When YMg4Cu in Cmmm (r2SCAN structure, axes c < a < b) is calculated with r²SCAN + Boltzmann transport with a constant mean free path (remark: not checked against measurements), the orbital magnetoresistance with the field perpendicular to the current (three-axis average, field × mean free path = 100 T nm) is 8.2 %, the orbital magnetoresistance with the field perpendicular to the current (three-axis average, field × mean free path = 1000 T nm) is 110 %, the longitudinal orbital magnetoresistance Δρ/ρ at Bℓ = 100 T nm, averaged over three axes is 4.3 % and the longitudinal orbital magnetoresistance Δρ/ρ at Bℓ = 1000 T nm, averaged over three axes is 38 %.
We ran r²SCAN with spin–orbit coupling + Boltzmann transport with a constant mean free path on NiAs-type PtSb in P63/mmc, hexagonal (after r2SCAN structural relaxation) (remark: not checked against measurements) and found that its orbital magnetoresistance with the field perpendicular to the current (three-axis average, field × mean free path = 100 T nm) is 1.6 %, its orbital magnetoresistance with the field perpendicular to the current (three-axis average, field × mean free path = 1000 T nm) is 48 %, its longitudinal orbital magnetoresistance Δρ/ρ at Bℓ = 100 T nm, averaged over three axes is 0.44 % and its longitudinal orbital magnetoresistance Δρ/ρ at Bℓ = 1000 T nm, averaged over three axes is 10 %.
We ran HSE06 + Boltzmann transport with a constant mean free path on YRhSi in Pnma, orthorhombic (r2SCAN-relaxed structure, b < a < c) (remark: not checked against measurements) and found that its orbital magnetoresistance with the field perpendicular to the current (three-axis average, field × mean free path = 100 T nm) is 0.43 %, its orbital magnetoresistance with the field perpendicular to the current (three-axis average, field × mean free path = 1000 T nm) is 21 %, its longitudinal orbital magnetoresistance Δρ/ρ at Bℓ = 100 T nm, averaged over three axes is 0.18 % and its longitudinal orbital magnetoresistance Δρ/ρ at Bℓ = 1000 T nm, averaged over three axes is 8.5 %.
When ZrRhSn in P-62m, hexagonal (after r2SCAN structural relaxation) is calculated with PBEsol + Boltzmann transport with a constant mean free path (remark: not checked against measurements), the orbital magnetoresistance with the field perpendicular to the current (three-axis average, field × mean free path = 100 T nm) is 0.78 %, the orbital magnetoresistance with the field perpendicular to the current (three-axis average, field × mean free path = 1000 T nm) is 35 %, the longitudinal orbital magnetoresistance Δρ/ρ at Bℓ = 100 T nm, averaged over three axes is 0.43 % and the longitudinal orbital magnetoresistance Δρ/ρ at Bℓ = 1000 T nm, averaged over three axes is 14 %.
We ran LAK + Boltzmann transport with a constant mean free path on C15b AuBe5 (after r2SCAN structural relaxation) (remark: not checked against measurements) and found that its orbital magnetoresistance with the field perpendicular to the current (three-axis average, field × mean free path = 100 T nm) is 0.30 %, its orbital magnetoresistance with the field perpendicular to the current (three-axis average, field × mean free path = 1000 T nm) is 17 %, its longitudinal orbital magnetoresistance Δρ/ρ at Bℓ = 100 T nm, averaged over three axes is 0.27 % and its longitudinal orbital magnetoresistance Δρ/ρ at Bℓ = 1000 T nm, averaged over three axes is 8.6 %.
When NiAs-type NbS (after r2SCAN structural relaxation) is calculated with r²SCAN + Boltzmann transport with a constant mean free path (remark: not checked against measurements; the lattice has imaginary phonons at 295 K in one or more functionals), the orbital magnetoresistance with the field perpendicular to the current (three-axis average, field × mean free path = 100 T nm) is 1.3 %, the orbital magnetoresistance with the field perpendicular to the current (three-axis average, field × mean free path = 1000 T nm) is 30 %, the longitudinal orbital magnetoresistance Δρ/ρ at Bℓ = 100 T nm, averaged over three axes is 0.50 % and the longitudinal orbital magnetoresistance Δρ/ρ at Bℓ = 1000 T nm, averaged over three axes is 13 %.
We ran r²SCAN with spin–orbit coupling + Boltzmann transport with a constant mean free path on Y3InC in Pm-3m (r2SCAN structure) (remark: not checked against measurements; its Fermi surface is small, so slight doping could change this greatly) and found that its orbital magnetoresistance with the field perpendicular to the current (three-axis average, field × mean free path = 100 T nm) is 6.4 %, its orbital magnetoresistance with the field perpendicular to the current (three-axis average, field × mean free path = 1000 T nm) is 230 %, its longitudinal orbital magnetoresistance Δρ/ρ at Bℓ = 100 T nm, averaged over three axes is 1.8 % and its longitudinal orbital magnetoresistance Δρ/ρ at Bℓ = 1000 T nm, averaged over three axes is 13 %.
We ran PBEsol + Boltzmann transport with a constant mean free path on AgBi6S9 in C2/m (r2SCAN structure, axes b < a < c) (remark: not checked against measurements; without dispersion, so weakly bound layers or chains may lie too far apart) and found that its orbital magnetoresistance with the field perpendicular to the current (three-axis average, field × mean free path = 100 T nm) is 4.2 %, its orbital magnetoresistance with the field perpendicular to the current (three-axis average, field × mean free path = 1000 T nm) is 110 %, its longitudinal orbital magnetoresistance Δρ/ρ at Bℓ = 100 T nm, averaged over three axes is 2.3 % and its longitudinal orbital magnetoresistance Δρ/ρ at Bℓ = 1000 T nm, averaged over three axes is 25 %.
When InTaS2 in P-6m2, hexagonal (after r2SCAN structural relaxation) is calculated with r²SCAN + Boltzmann transport with a constant mean free path (remark: not checked against measurements), the orbital magnetoresistance with the field perpendicular to the current (three-axis average, field × mean free path = 100 T nm) is 1.1 %, the orbital magnetoresistance with the field perpendicular to the current (three-axis average, field × mean free path = 1000 T nm) is 34 %, the longitudinal orbital magnetoresistance Δρ/ρ at Bℓ = 100 T nm, averaged over three axes is 0.34 % and the longitudinal orbital magnetoresistance Δρ/ρ at Bℓ = 1000 T nm, averaged over three axes is 6.6 %.
We ran r²SCAN + Boltzmann transport with a constant mean free path on LaOs4Sb12 in Im-3 (r2SCAN structure) (remark: not checked against measurements) and found that its orbital magnetoresistance with the field perpendicular to the current (three-axis average, field × mean free path = 100 T nm) is 2.6 %, its orbital magnetoresistance with the field perpendicular to the current (three-axis average, field × mean free path = 1000 T nm) is 55 %, its longitudinal orbital magnetoresistance Δρ/ρ at Bℓ = 100 T nm, averaged over three axes is 1.3 % and its longitudinal orbital magnetoresistance Δρ/ρ at Bℓ = 1000 T nm, averaged over three axes is 24 %.
We ran HSE06 + Boltzmann transport with a constant mean free path on Pd5GaP in P4/mmm, tetragonal (after r2SCAN structural relaxation) (remark: not checked against measurements; the lattice has imaginary phonons at 295 K in one or more functionals) and found that its orbital magnetoresistance with the field perpendicular to the current (three-axis average, field × mean free path = 100 T nm) is 0.77 %, its orbital magnetoresistance with the field perpendicular to the current (three-axis average, field × mean free path = 1000 T nm) is 34 %, its longitudinal orbital magnetoresistance Δρ/ρ at Bℓ = 100 T nm, averaged over three axes is 0.21 % and its longitudinal orbital magnetoresistance Δρ/ρ at Bℓ = 1000 T nm, averaged over three axes is 7.6 %.
We ran PBEsol + Boltzmann transport with a constant mean free path on Lu5Ir2 in C2/c, monoclinic (crystal structure from r²SCAN, cell edges b, c, a in order of increasing length) (remark: not checked against measurements) and found that its orbital magnetoresistance with the field perpendicular to the current (three-axis average, field × mean free path = 100 T nm) is 4.4 %, its orbital magnetoresistance with the field perpendicular to the current (three-axis average, field × mean free path = 1000 T nm) is 84 %, its longitudinal orbital magnetoresistance Δρ/ρ at Bℓ = 100 T nm, averaged over three axes is 2.2 % and its longitudinal orbital magnetoresistance Δρ/ρ at Bℓ = 1000 T nm, averaged over three axes is 37 %.
We ran r²SCAN with spin–orbit coupling + Boltzmann transport with a constant mean free path on Zr5Al3C in P63/mcm, hexagonal (after r2SCAN structural relaxation) (remark: not checked against measurements) and found that its orbital magnetoresistance with the field perpendicular to the current (three-axis average, field × mean free path = 100 T nm) is 3.0 %, its orbital magnetoresistance with the field perpendicular to the current (three-axis average, field × mean free path = 1000 T nm) is 67 %, its longitudinal orbital magnetoresistance Δρ/ρ at Bℓ = 100 T nm, averaged over three axes is 1.8 % and its longitudinal orbital magnetoresistance Δρ/ρ at Bℓ = 1000 T nm, averaged over three axes is 33 %.
When CaNiGe in P4/nmm, tetragonal (after r2SCAN structural relaxation) is calculated with r²SCAN + Boltzmann transport with a constant mean free path (remark: not checked against measurements), the orbital magnetoresistance with the field perpendicular to the current (three-axis average, field × mean free path = 100 T nm) is 1.2 %, the orbital magnetoresistance with the field perpendicular to the current (three-axis average, field × mean free path = 1000 T nm) is 34 %, the longitudinal orbital magnetoresistance Δρ/ρ at Bℓ = 100 T nm, averaged over three axes is 0.60 % and the longitudinal orbital magnetoresistance Δρ/ρ at Bℓ = 1000 T nm, averaged over three axes is 14 %.
When Y5Pt3 in P63/mcm, hexagonal (after r2SCAN structural relaxation) is calculated with HSE06 + Boltzmann transport with a constant mean free path (remark: not checked against measurements), the orbital magnetoresistance with the field perpendicular to the current (three-axis average, field × mean free path = 100 T nm) is 2.9 %, the orbital magnetoresistance with the field perpendicular to the current (three-axis average, field × mean free path = 1000 T nm) is 64 %, the longitudinal orbital magnetoresistance Δρ/ρ at Bℓ = 100 T nm, averaged over three axes is 1.2 % and the longitudinal orbital magnetoresistance Δρ/ρ at Bℓ = 1000 T nm, averaged over three axes is 25 %.
We ran r²SCAN + Boltzmann transport with a constant mean free path on CaCoSi in P4/nmm (r2SCAN structure) (remark: not checked against measurements; without dispersion, so weakly bound layers or chains may lie too far apart) and found that its orbital magnetoresistance with the field perpendicular to the current (three-axis average, field × mean free path = 100 T nm) is 0.43 %, its orbital magnetoresistance with the field perpendicular to the current (three-axis average, field × mean free path = 1000 T nm) is 15 %, its longitudinal orbital magnetoresistance Δρ/ρ at Bℓ = 100 T nm, averaged over three axes is 0.12 % and its longitudinal orbital magnetoresistance Δρ/ρ at Bℓ = 1000 T nm, averaged over three axes is 4.2 %.
When Mn5Si3-type Zr5Si3 (after r2SCAN structural relaxation) is calculated with HSE06 + Boltzmann transport with a constant mean free path (remark: not checked against measurements), the orbital magnetoresistance with the field perpendicular to the current (three-axis average, field × mean free path = 100 T nm) is 1.4 %, the orbital magnetoresistance with the field perpendicular to the current (three-axis average, field × mean free path = 1000 T nm) is 31 %, the longitudinal orbital magnetoresistance Δρ/ρ at Bℓ = 100 T nm, averaged over three axes is 0.36 % and the longitudinal orbital magnetoresistance Δρ/ρ at Bℓ = 1000 T nm, averaged over three axes is 8.2 %.
We ran HSE06 + Boltzmann transport with a constant mean free path on Zr5NiSb3 in P63/mcm (r2SCAN structure) (remark: not checked against measurements) and found that its orbital magnetoresistance with the field perpendicular to the current (three-axis average, field × mean free path = 100 T nm) is 3.4 %, its orbital magnetoresistance with the field perpendicular to the current (three-axis average, field × mean free path = 1000 T nm) is 96 %, its longitudinal orbital magnetoresistance Δρ/ρ at Bℓ = 100 T nm, averaged over three axes is 1.6 % and its longitudinal orbital magnetoresistance Δρ/ρ at Bℓ = 1000 T nm, averaged over three axes is 22 %.
When V2AlC MAX phase (after r2SCAN structural relaxation) is calculated with r²SCAN + Boltzmann transport with a constant mean free path (remark: not checked against measurements), the orbital magnetoresistance with the field perpendicular to the current (three-axis average, field × mean free path = 100 T nm) is 0.84 %, the orbital magnetoresistance with the field perpendicular to the current (three-axis average, field × mean free path = 1000 T nm) is 26 %, the longitudinal orbital magnetoresistance Δρ/ρ at Bℓ = 100 T nm, averaged over three axes is 0.41 % and the longitudinal orbital magnetoresistance Δρ/ρ at Bℓ = 1000 T nm, averaged over three axes is 11 %.
We ran r²SCAN with spin–orbit coupling + Boltzmann transport with a constant mean free path on CaAu2Ge2 in I4/mmm, tetragonal (after r2SCAN structural relaxation) (remark: not checked against measurements) and found that its orbital magnetoresistance with the field perpendicular to the current (three-axis average, field × mean free path = 100 T nm) is 0.69 %, its orbital magnetoresistance with the field perpendicular to the current (three-axis average, field × mean free path = 1000 T nm) is 24 %, its longitudinal orbital magnetoresistance Δρ/ρ at Bℓ = 100 T nm, averaged over three axes is 0.19 % and its longitudinal orbital magnetoresistance Δρ/ρ at Bℓ = 1000 T nm, averaged over three axes is 7.5 %.
We ran r²SCAN with spin–orbit coupling + Boltzmann transport with a constant mean free path on B2 PdAl in Pm-3m (r2SCAN structure) (remark: not checked against measurements) and found that its orbital magnetoresistance with the field perpendicular to the current (three-axis average, field × mean free path = 100 T nm) is 0.50 %, its orbital magnetoresistance with the field perpendicular to the current (three-axis average, field × mean free path = 1000 T nm) is 13 %, its longitudinal orbital magnetoresistance Δρ/ρ at Bℓ = 100 T nm, averaged over three axes is 0.13 % and its longitudinal orbital magnetoresistance Δρ/ρ at Bℓ = 1000 T nm, averaged over three axes is 5.7 %.
We ran r²SCAN with spin–orbit coupling + Boltzmann transport with a constant mean free path on Zr2PdSb3 in P-4m2, tetragonal (after r2SCAN structural relaxation) (remark: not checked against measurements) and found that its orbital magnetoresistance with the field perpendicular to the current (three-axis average, field × mean free path = 100 T nm) is 2.9 %, its orbital magnetoresistance with the field perpendicular to the current (three-axis average, field × mean free path = 1000 T nm) is 82 %, its longitudinal orbital magnetoresistance Δρ/ρ at Bℓ = 100 T nm, averaged over three axes is 1.0 % and its longitudinal orbital magnetoresistance Δρ/ρ at Bℓ = 1000 T nm, averaged over three axes is 11 %.
We ran r²SCAN + Boltzmann transport with a constant mean free path on SrCd2Ga2 in I4/mmm, tetragonal (after r2SCAN structural relaxation) (remark: not checked against measurements) and found that its orbital magnetoresistance with the field perpendicular to the current (three-axis average, field × mean free path = 100 T nm) is 0.88 %, its orbital magnetoresistance with the field perpendicular to the current (three-axis average, field × mean free path = 1000 T nm) is 29 %, its longitudinal orbital magnetoresistance Δρ/ρ at Bℓ = 100 T nm, averaged over three axes is 0.30 % and its longitudinal orbital magnetoresistance Δρ/ρ at Bℓ = 1000 T nm, averaged over three axes is 8.8 %.
When YGaI in P-3m1, trigonal (after r2SCAN structural relaxation) is calculated with PBEsol + Boltzmann transport with a constant mean free path (remark: not checked against measurements; without dispersion, so weakly bound layers or chains may lie too far apart), the orbital magnetoresistance with the field perpendicular to the current (three-axis average, field × mean free path = 100 T nm) is 1.0 %, the orbital magnetoresistance with the field perpendicular to the current (three-axis average, field × mean free path = 1000 T nm) is 46 %, the longitudinal orbital magnetoresistance Δρ/ρ at Bℓ = 100 T nm, averaged over three axes is 0.11 % and the longitudinal orbital magnetoresistance Δρ/ρ at Bℓ = 1000 T nm, averaged over three axes is 2.8 %.